Calculated properties

Nb3Cu (P4/nmm), neutral Cu-on-Nb antisite (next to 1 Cu and 13 Nb), 32-atom cell / HISS / D(E) averaged from about 0.4 eV below to about 0.4 eV above E_F: 0.626 states/eV per atom
barium silver bismuth arsenide (BaAg2BiAs) (P4/nmm, No. 129), Sr_Ba center, 1 of 8 replaced / DFT (PBEsol) / D(E) averaged from about 0.4 eV below to about 0.4 eV above E_F: 0.265 states/eV per atom
Ru-Rh compound Ru3Rh (P-6m2, No. 187) / DFT (PBEsol) / D(E) averaged from about 0.4 eV below to about 0.4 eV above E_F: 0.923 states/eV per atom / VRH shear modulus G: 189.2 GPa / polycrystalline Young's modulus (Hill): 477.5 GPa / C11: 597.9 GPa / C12: 198.0 GPa / C13: 190.4 GPa
Sr-Ag-Zn compound SrAg9Zn3 (C2/m, No. 12) / HSE03 / D(E) averaged from about 0.4 eV below to about 0.4 eV above E_F: 0.306 states/eV per atom
Ni2Ge (dinickel germanide) (P6_3/mmc, No. 194), Zr_Ni center (14-fold site), 1 of 24 replaced / HSE06 hybrid DFT / D(E) averaged from about 0.4 eV below to about 0.4 eV above E_F: 0.358 states/eV per atom
La-Ti-Ir compound LaTi2Ir2 (I4/mmm, No. 139), V_Ir⁰ center, supercell size: 25 atoms / BEEF-vdW / D(E) averaged from about 0.4 eV below to about 0.4 eV above E_F: 1.010 states/eV per atom
Pd5Au (P4/mmm) / HSE03 / D(E) averaged from about 0.4 eV below to about 0.4 eV above E_F: 1.094 states/eV per atom
Y6Ta12ON23 (Cm) / DFT-LDA / D(E) averaged from about 0.4 eV below to about 0.4 eV above E_F: 0.186 states/eV per atom
Ba-Mg-Au-Zn compound BaMg2Au4Zn (R-3m, No. 166) / DFT (PBEsol) / D(E) averaged from about 0.4 eV below to about 0.4 eV above E_F: 0.383 states/eV per atom
phi-AgIn2 (I4/mcm, No. 140), Ru_In center, 6.25% Ru-doped / DFT (PBEsol) / D(E) averaged from about 0.4 eV below to about 0.4 eV above E_F: 0.436 states/eV per atom
La-Ta-Ir compound LaTa2Ir2 (I4/mmm, No. 139) / optB88-vdW / D(E) averaged from about 0.4 eV below to about 0.4 eV above E_F: 0.622 states/eV per atom
1T-vanadium disulfide / r2SCAN+D3(BJ) / D(E) averaged from about 0.4 eV below to about 0.4 eV above E_F: 0.547 states/eV per atom / spin polarization around the Fermi energy: 68.33 % / maximum site-projected spin moment: 1.086 Bohr magnetons
Y10In3Te3 (P-62m), Br substituting for Te, 1 in 6 / rVV10 / D(E) averaged from about 0.4 eV below to about 0.4 eV above E_F: 0.840 states/eV per atom
ordered YSn0.75Si1.25 (C2, No. 5) / r2SCAN meta-GGA / D(E) averaged from about 0.4 eV below to about 0.4 eV above E_F: 0.380 states/eV per atom
Nb5S2 (I4/mmm), neutral O interstitial, 35-atom cell / BEEF-vdW / D(E) averaged from about 0.4 eV below to about 0.4 eV above E_F: 0.676 states/eV per atom
Mn-Fe-Al compound MnFeAl2 (Fm-3m, No. 225) / DFT (PBEsol) / D(E) averaged from about 0.4 eV below to about 0.4 eV above E_F: 0.991 states/eV per atom / spin polarization around the Fermi energy: -73.54 % / maximum site-projected spin moment: 2.154 Bohr magnetons